First-principles data

Task: estimate the PBEsol result for SnSi5C6 in P3m1 (+4.5% uniaxial strain along [0001]).
Answer: mean atomic volume 11.6 Å³/atom

Q: What does PBEsol give for an isolated sheet of HfSSe?
A: The formation energy per atom is -1.26 eV per atom.

Task: estimate the PBEsol result for 2H-molybdenum ditelluride in P63/mmc (at 1 GPa).
Answer: orientationally averaged effective hole mass (harmonic average) 1.467 m0

Q: What does PBE give for Na3Ag2Cl5 in C2/m (+1.5% uniaxial strain along [001])?
A: The length of lattice vector a is 13.12 angstrom, the unit cell dimension b is 4.007 angstrom, the unit-cell parameter c is 9.938 angstrom, the ρ is 3.385 g/cm³, the average distance from each atom to its closest neighbor is 2.819 angstrom and the smallest first-neighbour distance of silver is 2.817 angstrom.

Task: estimate the LDA result for Cu2FeSnS4 in Fmm2 (+4.5% biaxial strain in the (100) plane, other dimensions held).
Answer: net magnetic moment μ 0.00 Bohr magnetons per atom

Task: estimate the HSE06@PBE result for rock-salt cesium fluoride in Fm-3m (+1.5% biaxial strain in the (001) plane).
Answer: calculated electronic band gap 7.36 eV
Measurements on unstrained CsF (rocksalt, Fm-3m) find a band gap of 9.9 eV.

Q: What does PBEsol give for GeGa2Te4 in I-4m2 (on the lattice of GeSb2Te4)?
A: The DOS near E_F (about ±0.2 eV) is 0.643 states/eV per atom.

Q: What does r²SCAN give for In7AlAs8 in Pmm2 (+4.5% biaxial strain in the (001) plane)?
A: The longest As–X distance (X = first-shell neighbor) is 2.702 angstrom and the perpendicular strain ε_⊥ along the (001) normal is -4.983 %.

Task: estimate the r²SCAN result for LiBiI4 in Imma (-1% biaxial strain in the (001) plane).
Answer: strain-induced change in total energy 0.632 meV per atom and mean in-plane stress σ_∥ (positive = tensile) -0.236 GPa

Q: What does mBJ give for greenockite (cadmium sulfide)?
A: The orientationally averaged effective hole mass (harmonic average) is 0.585 m0.
Experimentally, CdS (P63mc) has a hole mass of 0.8 m_e (density-of-states).

Q: What does PBEsol give for Fe2Co3Pt3 in P-4m2 (+2.4% uniaxial strain along [001], other dimensions held)?
A: The calculated electronic band gap is 0.00 eV.

Q: What does PBE+D3 give for AsPF10 in P-1?
A: The mean atomic volume is 13.5 Å³/atom.